First-principles data

SnGe (No. 12), under an applied pressure of 8 GPa
functional: DFT-r2SCAN
average volume per atom: 26 Å3/atom

InGa5Al2As8 (No. 160)
functional: GFN1-xTB (tight binding)
average volume per atom: 24 Å3/atom